Calculated properties

| crystal | space group | functional | remark | net magnetization [Bohr magnetons per atom] |
|---|---|---|---|---|
| Mg2InTaO6 | R3 | r²SCAN+rVV10 | - | 0.00 |
| Sr2ErBiO6 | P21/c | r2SCAN | 4f moments left out | 0.00 |
| K4GeSe4 | Pnma | r²SCAN+rVV10 | - | 0.00 |
| Li2Ca2Cu15 | R-3m | r2SCAN | - | 0.00 |
| LaRh6SiAs3 | P-6m2 | r2SCAN | - | 0.00 |
| Ni2Ge3O8 | C2/m | r²SCAN+U | - | 0.00 |
| SrGeN | P4/nmm | r2SCAN | - | 0.00 |
| MgV5O10 | P1 | r²SCAN+U | - | 0.44 |
| Bi3Te2 | R-3m | r²SCAN+rVV10 | - | 0.00 |
| CaCuAs2 | Pnma | r2SCAN | - | 0.00 |
| Sr2PtN2 | I4/mmm | r2SCAN | - | 0.00 |
| GaAl2N3 | Cm | r²SCANh | - | 0.00 |
| Ba3SrZn2W2O12 | R3m | HSE06 | - | 0.00 |
| ScVP | Pnma | r2SCAN | the magnetic order is undecided | 0.00 |
| DyTl7 | Fm-3m | r2SCAN | 4f moments left out | 0.00 |
| Fe4CoAl2 | R-3m | r2SCAN | - | 1.54 |
| Ba3NF3 | Pm-3m | r2SCAN | - | 0.00 |
| TlLaI | P4/nmm | HSE06+D3 | - | 0.00 |
| PuNbO4 | C2/c | r2SCAN | - | 0.00 |
| Cu2MgSnTe4 | I-42m | r2SCAN | - | 0.00 |
| V3BO6 | Pnma | r2SCAN | the magnetic order is undecided | 0.60 |
| Ho2Zn | I4/mmm | vdW-DF3-opt2 | 4f moments left out | 0.00 |
| Y3N2 | R-3m | r²SCAN+rVV10 | the magnetic order is undecided | 0.03 |
| Sc6FeTe2 | P-62m | r2SCAN | - | 0.24 |